We ran r²SCAN+rVV10 on Li2MnO2 (P1) and found that its mass density is 3.31 g/cm^3 and its atomization energy per atom is 4.42 eV per atom. When Bi2SrBaCs2 (P4/nmm) is calculated with r²SCAN+rVV10, the mass density is 4.90 g/cm^3, the decomposition energy ΔEd (compound minus competing phases) is 26 meV/atom and the atomization energy per atom is 2.70 eV per atom.